| compound | symmetry | case | theory | remark | result |
|---|---|---|---|---|---|
| α-quartz SiO2 | P3221 | Ge on Si's site, charge -1, spin 1/2, about C1 symmetry, nucleus: O with 1 Si at 1.59 Å and 1 Ge at 1.88 Å, 1.88 Å from the atom with the most spin, mean of 2 alike | r2SCAN on HSE06 geometries | a lower, rearranged state exists; the sign means little, as η is near 1 | quadrupole coupling eQVzz/h of ¹⁷O -3.72 MHz |
| monoclinic HfO2 | - | Ru-for-Hf substitution (Ru_Hf), charge -3, spin 1/2, about C1 symmetry, nucleus: O with 3 Hf at 2.04 to 2.20 Å and 1 Ru at 2.06 Å, 2.06 Å from the atom with the most spin | r2SCAN on HSE06 geometries | this charge is never the stable one | quadrupole coupling eQVzz/h of ¹⁷O -1.52 MHz; net spin on the atom (in its Voronoi cell) 0.004 electrons |